Crystal	Symmetry	Theory	Remark	Magnetization M [μB per atom]
Fe$_{2}$LiF$_{6}$	P3, #143	r2SCAN+U	-	0.63
Ca2ScRh3	R-3m	DFT (PBE)	-	0.00
ReLiO$_{4}$	P6$_{3}$mc, #186	DFT (r2SCAN)	-	0.00
Cd$_{2}$AsCl$_{2}$	P2$_{1}$/c, #14	DFT (PBE)	-	0.00
PdLiF$_{3}$	R$\bar{3}$, #148	r2SCAN+rVV10	-	0.00
Cr$_{5}$Cs$_{12}$O$_{16}$F$_{7}$	R$\bar{3}$m, #166	r2SCAN+U	the magnetic order is undecided	0.07
TiHf$_{2}$B$_{6}$	P6$_{3}$/mmc, #194	DFT (r2SCAN)	-	0.00
Ir$_{5}$Lu	F$\bar{4}$3m, #216	DFT (PBE)	-	0.00
ScTa3N4	P63/mmc	DFT (PBE)	-	0.00
CuTmSrTe$_{3}$	Cmcm, #63	DFT (PBE)	4f moments left out	0.00
YZrCu2Al	P42/mnm	DFT (r2SCAN)	-	0.00
GeSbSe$_{3}$	R$\bar{3}$, #148	rev-vdW-DF2	-	0.00
CaKPS$_{4}$	P2$_{1}$, #4	DFT (PBE)	-	0.00
AlBaC$_{3}$	P6/mmm, #191	r2SCAN+rVV10	-	0.00
Ta$_{2}$TlRbO$_{6}$	Fm$\bar{3}$m, #225	HSEsol	-	0.00
CH4O2Se	P21	r2SCAN+D4	-	0.00